compound, case, theory, remark, adsorbate-induced VL shift vs. the surface before adsorption [eV]
hydroxylated monoclinic HfO2 (-111) facet with 2.3 terminal OH and 2.3 μ-OH groups per nm², "intact adsorbed ZnEt2, surface coverage 0.76 nm⁻²", r2SCAN on r2SCAN+rVV10 geometries, -, -0.18
bare β-Si3N4(0001), "adsorbed product of the step HfCl3* → HfCl2* + Cl* (earlier: HfCl4 dissociates at its bond to Cl), coverage 0.67 per nm²", r2SCAN on r2SCAN+rVV10 geometries, "the surface is metastable, as it has a lower form; the product may have lower forms", 0.73
bare (100) face of MgO, "intact adsorbed CO2, surface coverage 0.71 nm⁻²", r2SCAN on r2SCAN+rVV10 geometries, -, 0.78
"bare, unpassivated amorphous InGaZnO4", "reacted H2O2 (split into HO2 (on Zn) and H (on O)), surface coverage 0.86 nm⁻²", r2SCAN on r2SCAN+rVV10 geometries, "one small patch, and a learned potential made the glass; other products may be lower", -0.64
a-SiO2 (4.1 OH/nm²), "intact adsorbed RuCp2, surface coverage 0.69 nm⁻²", r2SCAN on r2SCAN+rVV10 geometries, "one small patch, and a learned potential made the glass; the surface is metastable, as it has a lower form", -0.31
"dimerized Si(100) (2×1) with a monolayer of H, one on each dimer atom", "adsorbed product of the step Si-H* + SiH3(NiPr2) → Si-SiH3* + HNiPr2, surface coverage 0.85 nm⁻²", r2SCAN on r2SCAN+rVV10 geometries, the product may have lower forms, 0.01
bare (10-10) face of AlN, "reacted iPrOH (split into C3H7O (on Al) and H (on N)), surface coverage 1.08 nm⁻²", r2SCAN on r2SCAN+rVV10 geometries, other products may be lower, -0.19
"ZrO2(-111) (monoclinic, hydroxylated, bridging OH at 4.5 nm⁻²)", "reacted EtSH (split into C2H5S (on Zr) and H (on O)), surface coverage 0.75 nm⁻²", r2SCAN on r2SCAN+rVV10 geometries, other products may be lower, 0.07